Calculated properties

Crystal & Space group & Theory & Remark & Total magnetic moment per atom [Bohr magnetons per atom] \\
\hline
NbOs & Pm$\bar{3}$m, No. 221 & PBE & - & 0.00 \\
V$_5$O$_{12}$ & Imm2, No. 44 & r2SCAN & - & 0.00 \\
LiZnNiF$_6$ & P4$_2$nm, No. 102 & r2SCAN+U & the magnetic order is undecided & 0.11 \\
Co$_9$H & I4/mmm, No. 139 & r2SCAN & - & 1.64 \\
potassium erbium oxide K3ErO3 & #12 & r2SCAN & 4f moments left out & 0.00 \\
GaAlTe$_2$ & I4/mcm, No. 140 & r2SCAN & - & 0.00 \\
Y$_2$ThO$_4$F$_2$ & P$\bar{3}$m1, No. 164 & r2SCAN & - & 0.00 \\
Lu4RhCd & F-43m & r2SCAN & - & 0.00 \\
tulameenite (FePt$_2$Cu) & - & r2SCAN+rVV10 & - & 0.00 \\
LiY$_2$PO$_6$ & P2$_1$/c, No. 14 & r2SCAN & - & 0.00 \\
Li2BaTe2 & P-3m1 & PBE & - & 0.00 \\
CsCdSb & P6$_3$/mmc, No. 194 & r2SCAN+rVV10 & - & 0.00 \\
LiMnCrO$_4$ & P2/m, No. 10 & r2SCAN+U & - & 0.00 \\
Y3Rh8B8 & C222 & PBE & - & 0.00 \\
NaPF$_6$ & R$\bar{3}$, No. 148 & r2SCAN0 & - & 0.00 \\
Ti2VIr3Ga3 & P63/mcm & PBE & - & 0.00 \\